Simulation summary

Zr2TiRe8Al in P3m1; DFT-LDA (remark: doubtful: it includes the strain energy of another functional's geometry); energy of mixing from Ti3Re8Al and Zr3Re8Al in the P3m1 structure: -0.522 meV/atom